Simulation summary

compound & system & functional & remark & charge-state transition level (0/2+) under the CBM [eV] & +2/0 defect level depth below the conduction band edge (positive = below E$_{C}$), after any hop to a lower-energy site in each charge state [eV] & E$_{C}$ − ε(+2/0), both charge states at one site [eV] \\
\hline
O-site vacancy in the amorphous phase of Ga$_{2}$O$_{3}$ & mean of the values at the individual sites & DD-PBE0 & a learned potential made the glass; not checked against measurements & 1.10 & 0.90 & 1.27 \\